monoclinic Br$_4$HgTi$_2$ (space group C2/m, #12); DFT-r2SCAN; avg. distance from Br to its 3 NNs 2.653 Å
Cd4Br3Cl5 (space group Pm); r2SCAN+D3(BJ); avg. distance from Br to its 3 NNs 2.760 Å; avg. distance from Cl to its 3 NNs 2.654 Å